Calculated properties

According to r2SCAN+rVV10, one yttrium atom on an unsupported hexagonal BN monolayer with a 21.8° tilt boundary of five- and seven-membered rings, with N-N bonds (where it lands from above) has a Bader charge of Y of 0.42 e, a local magnetic moment on the Y atom from Hirshfeld partitioning of 0.49 Bohr magnetons, a M_tot of 1 Bohr magnetons, a nearest-neighbour Y–N distance of 2.64 Å and a nearest-neighbour Y–B distance of 2.75 Å.

At the HSE06 level, a Ge3≡Ge• dangling bond near the GeO₂/Ge(001) interface (1.5 Å into the Ge from interface 2, total charge 0, reaction: Ge• + NH3 → Ge-NH2 + H) (remark: one path at one site in one model; the bonds that change differ from those named; the released atom ends up bonded, not free; an end point may not be fully relaxed; may include a change elsewhere in the stack; not checked against measurements) shows a forward activation energy of 1.42 eV, an E_a,rev of 1.12 eV and a reaction energy (negative = exothermic) of 0.31 eV.